1. PbF2 (P-3m1, trigonal): DD-RSH-CAM with spin-orbit coupling calculated Eg^dir − Eg (DD-RSH-CAM) 1.20 eV
2. RaPt2O4 (Pnma, orthorhombic), temperature: 300: r2SCAN phonon thermal conductivity κph in the direction where it is highest, from the Boltzmann equation with r2SCAN at room temperature 20.18 W/m-K, κL (avg., isotopically pure, 300 K, r2SCAN-BTE) 10.55 W/m-K, τ_4ph⁻¹/τ_tot⁻¹ for heat-carrying modes (r2SCAN-BTE, T = 300 K) 4 %, phonon MFP at 50% of cumulative κL at room temperature from the Boltzmann transport equation with r2SCAN 24.7 nm
3. BaPbSn (P-3m1, trigonal): HSE06 with spin-orbit coupling energy gap Eg from HSE06 with spin-orbit interaction 0.13 eV, HSE06 topological band gap 0.13 eV
4. PbTeO3 (P2_1/c, monoclinic): r2SCAN+rVV10 calculated electronic band gap 2.96 eV
5. ThCuBi (P6_3/mmc, hexagonal): r2SCAN+rVV10 magnetization M 0.00 μB/atom
6. NaInTeSe (I2_12_12_1, orthorhombic): r2SCAN mean atomic volume 33.9 Å3/atom
7. Ca(OH)F (P2_1/m, monoclinic), gap: G0W0: the Bethe-Salpeter equation (on r2SCAN's bands, from G0W0's gap) calculated lowest dipole-allowed excitonic transition energy (using the G_0W_0 gap) 7.00 eV
8. ordered PbTe0.5Se0.5 (R-3m, rhombohedral): HSE06+D3 mean atomic volume 30.2 Å3/atom
9. Hf3CN2 (P-3m1, trigonal): r2SCAN, from the optical spectrum ħω_p (Drude) 7.42 eV
10. Ca3Au5 (P-62m, hexagonal): PBEsol magnetization M 0.00 μB/atom
11. BaInSn2 (P4/mmm, tetragonal): r2SCAN magnetization M 0.00 μB/atom
12. TaFeRu2 (Fm-3m, cubic): r2SCAN magnetization M 1.19 μB/atom
13. RbNbIF5 (P1, triclinic): r2SCAN enthalpy of formation -2.95 eV per atom
14. LuRhH3 (Pm-3m): r2SCAN calculated electronic band gap 0.00 eV
15. Ba2CaP2 (Ibam, orthorhombic): r2SCAN mean atomic volume 33.6 Å3/atom
16. Cs2Hg2BiSb (Pmm2, orthorhombic): r2SCAN+rVV10 mean atomic volume 40.7 Å3/atom
17. Ca2H2Te3 (C2/m, monoclinic), no spin: r2SCAN+rVV10 enthalpy of formation -0.90 eV per atom
18. Li8OF3 (R-3m, rhombohedral): r2SCAN+rVV10 ωp,min over all directions 1.38 eV, largest principal value of the plasma frequency tensor 4.72 eV, rms Fermi velocity 7.85 10⁵ m/s, ρλ product 25.1 10⁻¹⁶ Ω m², best-axis ρλ product 17.5 10⁻¹⁶ Ω m², resistivity–mean free path product along the least favorable axis 202.7 10⁻¹⁶ Ω m²
19. BaSbO3 (R-3, rhombohedral), gap: HSE06, wavelength: 589, thickness: 500: r2SCAN+rVV10 with independent particles and HSE06's gap, at 589 nm refractive index at 589 nm (for photon energies below the direct gap) 2.65, birefringence at 589 nm (if below the direct band gap) 0.023
20. Hf2AuC (P6_3/mmc, hexagonal): PBEsol mean atomic volume 16.0 Å3/atom
21. Rb2HfBr6 (P-3m1): r2SCAN ion-clamped dielectric constant (r²SCAN) 3.35
22. SrPtTl2 (Cmcm, orthorhombic): r2SCAN magnetization M 0.00 μB/atom
23. BaPbO2 (C2/c): r2SCAN calculated electronic band gap 2.18 eV
24. ordered As2Te1.5S1.5 (P2_1, monoclinic): r2SCAN enthalpy of formation -0.09 eV per atom